Computed values

InGaBi2 (P42/nmc)
functional: rSCAN
remark: doubtful
density of states within about 0.2 eV of the Fermi level: 0.255 states/eV per atom

MnNiTiO4 (Imma, #74)
functional: PBEsol
remark: not the ground state
mean distance from Mn to its 6 nearest neighbours: 2.095 Å

YBiSSe2 (R3m), sheet, 2 layers
functional: PET-OMat-S+D3(BJ) (machine-learned potential)
cleavage energy: 0.38 J/m²

fluorite-type ScH2(110) slab (Fm-3m, #225), 6.7 Å slab
functional: r²SCAN
work function: 2.04 eV

ordered ZrS0.5Se1.5 (Cm, #8), nanosheet, 1L
functional: revTPSS
electron affinity: 5.19 eV

Rb2LiRhCl6 (P-3m1), (10-10) surface, 17.9 Å film
functional: PET-MAD-S 1.6 (machine-learned potential)
surface energy: 0.15 J/m²

AuInSeTe(11-20) slab (R3m, #160), 9.1 Å slab
functional: PBE
ionization potential: 5.20 eV

SnHgSeTe (R3m, #160), nanosheet, layer count 2
functional: LDA
calculated band gap: 0.00 eV

Ga2AlAs3(010) slab (Cmc21, #36), 10.4 Å slab
functional: LDA
ionization potential: 5.23 eV

ordered W0.5Mo0.5SeTe (P-6m2, #187), neutral Te-on-Se antisite defect, 24-atom host supercell, chemical potentials taken from the elemental phases
functional: LDA
remark: doubtful: it includes the strain energy of another functional's geometry
formation energy: 0.52 eV

CdBe4S3Se2(11-20) slab (R3m, #160), 7.2 Å slab
functional: LAK
remark: doubtful: it includes the strain energy of another functional's geometry
surface energy: 0.33 J/m²

MgZn2Se3(010) slab (Imm2, #44), 12.2 Å slab
functional: HSE06@PBE
calculated band gap: 2.94 eV

ordered WS1.5Se0.5 (P-6m2, #187), Ta substituting for W (site 3 of 3), Ta doping level: 25%
functional: LDA
remark: doubtful
net spin moment of the cell: 0.000 μB
largest spin moment on one atom: 0.000 μB

fluorite-type PtAl2 (Fm-3m, #225)
functional: r²SCAN
density of states within about 0.2 eV of the Fermi level: 0.378 states/eV per atom
mean Fermi velocity: 10.37 10⁵ m/s

MgZnGe2O6 (R3)
functional: SevenNet-0 (machine-learned potential)
elastic constant C44: 43.13 GPa
highest zone-centre vibration of the computed cell: 663.1 cm⁻¹
Poisson's ratio (Hill average): 0.323
longitudinal speed of sound in a polycrystal: 6.843 km/s
transverse speed of sound in a polycrystal: 3.501 km/s
elastic Debye temperature: 538.0 K

ordered Ga0.5Al0.5Sb (R3m, #160)
functional: PET-OMAD-S+D3(BJ) (machine-learned potential)
formation energy: -0.05 eV per atom

Ti5NbN6 (C2/m)
functional: MACE-MPA-0 (machine-learned potential)
remark: without LO-TO splitting
highest zone-center phonon frequency: 581 cm⁻¹

ordered Hf0.25Ti0.75N (R-3m, #166), Pb substituting for Ti (site 2 of 2), 1-in-12 replacement
functional: PBEsol
density of states within about 0.4 eV of the Fermi level: 0.419 states/eV per atom

lacunar spinel Mo4GaS8(001) slab (F-43m, #216), 14.5 Å slab
functional: HSE03
net magnetic moment: 0.08 μB per atom

RbBaI3 (Pnma, #62)
functional: PET-MAD-S 1.6 (machine-learned potential)
shear modulus (Hill average): 6.07 GPa
Young's modulus (Hill average): 15.68 GPa
highest zone-centre vibration of the computed cell: 126.0 cm⁻¹
Poisson's ratio (Hill average): 0.292
longitudinal speed of sound in a polycrystal: 2.206 km/s
transverse speed of sound in a polycrystal: 1.196 km/s

TaNbO5 (Cm), neutral Ta vacancy, 28-atom cell, from the pure elements
functional: MACE-MPA-0 (machine-learned potential)
formation energy: 13.05 eV

GaB3SbP3 (R3m, #160)
functional: MACE-MPA-0 (machine-learned potential)
formation energy: 0.01 eV per atom

BiAlS3 (P3m1, #156), nanosheet, layer count 2
functional: PBE+D3(BJ)
cleavage energy: 0.39 J/m²

L12-ordered Fe3Pd(111) slab, 8.5 Å slab
functional: vdW-DF
density of states within about 0.2 eV of the Fermi level: 1.148 states/eV per atom
spin polarisation near the Fermi level: -75.58 %
largest spin moment on one atom: 2.863 μB